Simulation summary

We ran RPBE on r2SCAN geometries on Be_Cu in a-Cu₅₀Ta₅₀ (arithmetic mean over sites) (remark: the same calculation in r2SCAN missed its lab check; a learned potential made the glass; only 2 sites gave a value; sites were chosen for an easy hop of the host's atom) and found that its ΔQ relative to Cu self-diffusion (ΔEm − Eb, vacancy mechanism, Eb > 0 for attraction) is 0.02 eV.